Formula & Case & Functional & Remark & Change in specific resistance relative to the clean grain boundary [fΩ m²] & ASR (area-specific resistance) [fΩ m²] & Mean electron reflection probability [%] & Landauer conductance per unit area [×10¹⁵ S/m²] \\
\hline
B at the Σ3 (112)[1-10] symmetric tilt grain boundary (coherent twin) in bcc Mo & interstitial solute, areal density 1.37 nm⁻² & PBEsol + Landauer transport & the same calculation in r2SCAN missed its lab check on pure metals' clean boundaries; may not be converged & -0.001 & 0.647 & 44.5 & 0.6885 \\
NiAl (CsCl prototype) with Ni replaced by Cl at the Σ5 [001](310) STGB & 3.86 at/nm² of solute & r²SCAN + Landauer transport & this method missed its lab check on pure metals' clean boundaries; the solute changed the boundary's structure & 0.52 & 1.09 & 52.3 & 0.4778 \\